Simulation summary

coherently strained Si0.5Ge0.5 on (001) silicon, Si atom (bonded to 1 H at 1.65 Å, 3 Si at 2.32 to 2.34 Å and 1 Ge at 2.58 Å; bonded to the added H; 6.6 Å into the Si0.5Ge0.5 from the interface) at interstitial H (charge -1; 7.5 Å into the Si0.5Ge0.5 from the interface) in a stack by r2SCAN ΔSCF on HSE06 geometries (remark: atoms' shifts narrowly missed their lab check; one small model of the interface; the frozen core made Si's shifts 12% too large in test molecules) => Si 2p core-level shift relative to the same atom in the defect-free structure -0.43 eV
SiO2/Si(001) (model 3), Si atom (bonded to 1 H at 1.48 Å and 3 Si at 2.34 to 2.35 Å; bonded to the added H; 5.0 Å into the Si from the interface) at a Si vacancy with added 4 H (charge 0; 3.4 Å into the Si from the interface) in a stack by PBEsol ΔSCF on HSE06 geometries (remark: atoms' shifts narrowly missed their lab check; one small model of the interface; the frozen core made Si's shifts 12% too large in test molecules) => Si 2p core-level binding-energy shift ΔEB from the average peak position inside the pristine silicon -0.07 eV, ΔE_init(Si 2p) relative to the mean binding energy inside the defect-free Si -0.24 eV, Si 2p final-state shift, referenced to the mean peak position in the interior of the pristine Si 0.17 eV
4H-SiC(11-20)/SiO2 interface structure, Si atom (bonded to 4 C at 1.87 to 1.93 Å; 3.0 Å from the defect's centre; 3.8 Å into the 4H-SiC from the interface) at a Si vacancy (charge +1; spin moment 1 μB; 2.2 Å into the 4H-SiC from the interface) in a stack by r2SCAN ΔSCF on HSE06 geometries (remark: atoms' shifts narrowly missed their lab check; one small model of the interface; the mean of any spin-split line; includes a wider rearrangement of the stack; atoms move off their sites; the frozen core made Si's shifts 12% too large in test molecules) => shift in the silicon 2p core-electron binding energy from its mean inside the pristine 4H-SiC 0.47 eV
SiO2 on Si0.5Ge0.5(001) biaxially strained to the Si lattice constant, Si atom (bonded to 2 Si at 2.31 to 2.34 Å and 1 Ge at 2.44 Å; 0.0 Å from the defect's centre; 0.7 Å into the Si0.5Ge0.5 from the interface) at a Si dangling bond (backed by two Si and one Ge, a centre of the Pb family) (charge -1; 0.7 Å into the Si0.5Ge0.5 from the interface) in a stack by PBEsol ΔSCF on HSE06 geometries (remark: atoms' shifts narrowly missed their lab check; one small model of the interface; the alloy is an ordered stand-in; the frozen core made Si's shifts 12% too large in test molecules) => Si 2p binding energy minus its average over interior sites of the Si0.5Ge0.5 without the defect -1.25 eV, Si 2p core-level shift in the initial-state approximation, relative to the average for atoms inside the Si0.5Ge0.5 in the absence of the defect -1.34 eV, final-state contribution to the Si 2p binding-energy shift relative to the mean line inside defect-free Si0.5Ge0.5 0.09 eV
orthorhombic Hf0.5Zr0.5O2(100) on amorphous SiO2, Si atom (bonded to 3 O at 1.63 to 1.64 Å and 1 Si at 2.33 Å; 1.3 Å from the defect's centre; 5.2 Å into the amorphous SiO2 from the interface) at an O vacancy (charge 0; 5.8 Å into the amorphous SiO2 from the interface) in a stack by HSE06 ΔSCF (remark: atoms' shifts narrowly missed their lab check; one small model of the interface; the alloy is an ordered stand-in; the frozen core made Si's shifts 12% too large in test molecules) => Si 2p core-level shift relative to the same atom in the defect-free structure -0.66 eV
monoclinic HfO2(001) film on an amorphous SiO2 substrate, Si atom (bonded to 4 O at 1.58 to 1.70 Å; 1.8 Å from the defect's centre; 1.1 Å into the amorphous SiO2 from the interface) at an O vacancy (charge +2; 0.6 Å into the amorphous SiO2 from the interface) in a stack by PBEsol ΔSCF on HSE06 geometries (remark: atoms' shifts narrowly missed their lab check; one small model of the interface; atoms move off their sites; the frozen core made Si's shifts 12% too large in test molecules) => Si 2p core-level shift relative to the same atom in the defect-free structure 1.55 eV, Si 2p initial-state shift referenced to the same atom without the defect 1.51 eV, ΔEB^final(Si 2p), screening term only, vs. the same atom without the defect 0.04 eV
Si4O5N2 layer on the (001) surface of silicon, Si atom (bonded to 1 H at 1.47 Å, 1 N at 1.71 Å and 2 Si at 2.33 to 2.35 Å; bonded to the added H; 1.2 Å into the Si from the interface) at interstitial H (charge 0; spin moment 1 μB; at the interface) in a stack by r2SCAN ΔSCF on HSE06 geometries (remark: atoms' shifts narrowly missed their lab check; one small model of the interface; the mean of any spin-split line; atoms move off their sites; the frozen core made Si's shifts 12% too large in test molecules) => Si 2p core-level shift relative to the same atom in the defect-free structure -0.96 eV
a-Al2O3-coated a-SiO2, Si atom (bonded to 3 O at 1.61 to 1.72 Å; 1.4 Å from the defect's centre; 6.5 Å into the amorphous SiO2 from the other interface) at an O vacancy (charge 0; 5.9 Å into the amorphous SiO2 from the interface) in a stack by r2SCAN ΔSCF on HSE06 geometries (remark: atoms' shifts narrowly missed their lab check; one small model of the interface; the frozen core made Si's shifts 12% too large in test molecules) => Si 2p core-level shift relative to the same atom in the defect-free structure -0.97 eV
Al2O3 layer on the (001) surface of silicon, Si atom (bonded to 1 O at 1.63 Å and 3 Si at 2.35 to 2.43 Å; 3.5 Å from the defect's centre; 0.7 Å into the Si from the interface) at an O vacancy with added 2 H (charge +2; 1.0 Å into the amorphous Al2O3 from the interface) in a stack by r2SCAN ΔSCF on HSE06 geometries (remark: atoms' shifts narrowly missed their lab check; one small model of the interface; includes a wider rearrangement of the stack; the passivant doesn't stay bonded at the defect; the frozen core made Si's shifts 12% too large in test molecules) => Si 2p core-level shift relative to the same atom in the defect-free structure -1.53 eV
beta-silicon nitride, Ti_Si-Si_N, charge +1, on the N site with 3 Si at 1.73 Å, atom: Si with 1 N at 2.02 Å, 2 Si at 2.21 Å and 1 Ti at 2.43 Å, part of the defect by r2SCAN ΔSCF (remark: such values missed their lab check; the frozen core may make Si's shifts 10 to 20% too large) => ΔEB(Si 2p) relative to the perfect crystal -2.40 eV, initial-state Si 2p binding-energy shift with respect to the pristine crystal -1.57 eV, final-state term of the Si 2p CLS (referenced to the defect-free bulk) -0.83 eV
HfO2/SiO2 on s-Si0.75Ge0.25(001) (pseudomorphic to Si), Si atom (bonded to 2 O at 1.64 to 1.67 Å and 2 Si at 2.34 to 2.39 Å; bonded to the added O; 0.4 Å into the Si0.75Ge0.25 from the Si0.75Ge0.25/SiO2 interface at the channel's upper face) at an O vacancy with added H and OH (charge 0; 0.2 Å into the amorphous SiO2 from the Si0.75Ge0.25/SiO2 interface at the channel's upper face) in a stack by PBEsol ΔSCF on HSE06 geometries (remark: atoms' shifts narrowly missed their lab check; one small model of the interface; the alloy is an ordered stand-in; the frozen core made Si's shifts 12% too large in test molecules) => Si 2p binding energy minus its average over interior sites of the Si0.75Ge0.25 without the defect 1.71 eV, Si 2p core-level shift in the initial-state approximation, relative to the average for atoms inside the Si0.75Ge0.25 in the absence of the defect 1.02 eV, final-state contribution to the Si 2p binding-energy shift relative to the mean line inside defect-free Si0.75Ge0.25 0.69 eV
amorphous SiO2 on an amorphous InGaZnO4 substrate (structural model 2), Si atom (bonded to 4 O at 1.61 to 1.64 Å; 6.1 Å from the defect's centre; 1.1 Å into the amorphous SiO2 from the interface) at an O vacancy with added H (charge +3; 0.6 Å into the amorphous InGaZnO4 from the interface) in a stack by HSE06 ΔSCF (remark: atoms' shifts narrowly missed their lab check; one small model of the interface; includes a wider rearrangement of the stack; atoms move off their sites; the passivant doesn't stay bonded at the defect; the frozen core made Si's shifts 12% too large in test molecules) => Si 2p core-level shift relative to the same atom in the defect-free structure 0.94 eV
Si3N4 layer on the (001) surface of silicon, Si atom (bonded to 3 N at 1.71 to 1.80 Å and 1 Si at 2.26 Å; 2.3 Å from the defect's centre; 3.6 Å into the amorphous Si3N4 from the interface) at an N vacancy (charge -1; 3.2 Å into the amorphous Si3N4 from the interface) in a stack by PBEsol ΔSCF on HSE06 geometries (remark: atoms' shifts narrowly missed their lab check; one small model of the interface; the frozen core made Si's shifts 12% too large in test molecules; includes this model's interface dipole) => Si 2p core-level binding-energy shift ΔEB from the average peak position inside the pristine silicon 1.11 eV, ΔE_init(Si 2p) relative to the mean binding energy inside the defect-free Si 0.11 eV, Si 2p final-state shift, referenced to the mean peak position in the interior of the pristine Si 1.00 eV
Si3N4 on the polar faces of Al0.25Ga0.75N, Si atom (bonded to 2 N at 1.79 to 1.82 Å, 1 Si at 2.33 Å and 1 Ga at 2.40 Å; 1.1 Å from the defect's centre; 1.6 Å into the amorphous Si3N4 from the interface at the metal face (0001) of Al0.25Ga0.75N) at an N vacancy (charge -1; 1.2 Å into the amorphous Si3N4 from the interface at the metal face (0001) of Al0.25Ga0.75N) in a stack by r2SCAN ΔSCF on HSE06 geometries (remark: atoms' shifts narrowly missed their lab check; one small model of the interface; the frozen core made Si's shifts 12% too large in test molecules) => Si 2p core-level shift relative to the same atom in the defect-free structure -1.62 eV
TiN(001)–amorphous SiO2–TiN(001) junction with O added at an areal density of 1.7 nm⁻², Si atom (bonded to 2 O at 1.66 to 1.75 Å, 1 N at 1.90 Å and 1 Ti at 2.57 Å; 3.4 Å from the defect's centre; 2.0 Å into the amorphous SiO2 from the electrode's outer plane) at F on O's site (2.0 Å into the amorphous SiO2 from the electrode's outer plane) in a stack by LAK ΔSCF on r2SCAN geometries (remark: atoms' shifts narrowly missed their lab check; one small model of the interface; the shift's zero is unsure by a few tenths of an eV; the frozen core made Si's shifts 12% too large in test molecules) => Si 2p CLS vs. the mean BE 3–5.5 Å from the metal in defect-free a-SiO2 -2.31 eV
HfO2/SiO2 on a (110)-oriented silicon substrate, Si atom (bonded to 4 O at 1.60 to 1.73 Å; 2.3 Å from the defect's centre; 1.1 Å into the amorphous SiO2 from the Si/SiO2 interface at the channel's lower face) at interstitial H (charge +1; 1.5 Å into the amorphous SiO2 from the Si/SiO2 interface at the channel's lower face) in a stack by PBEsol ΔSCF on HSE06 geometries (remark: atoms' shifts narrowly missed their lab check; one small model of the interface; the frozen core made Si's shifts 12% too large in test molecules) => Si 2p core-level shift relative to the same atom in the defect-free structure 0.96 eV, Si 2p initial-state shift referenced to the same atom without the defect 1.00 eV, ΔEB^final(Si 2p), screening term only, vs. the same atom without the defect -0.04 eV